A15 V₃Au was studied in DFT (r2SCAN), where its Hill-averaged Poisson ratio equals 0.322, its longitudinal sound speed in the polycrystalline material equals 5.602 km s⁻¹, its isotropic aggregate V_S equals 2.868 km s⁻¹ and its Debye temperature from elastic wave velocities equals 394.9 K.